compound	symmetry	system	method	remark	ω_max(Γ) [cm⁻¹]
GaCd₂CuS₄	I-42m	-2.4% equibiaxial strain in (100)	PBE	without LO-TO splitting	316
GaAlAsSb	R3m	-	PET-MAD-S 1.6 (machine-learned potential)	without LO-TO splitting	329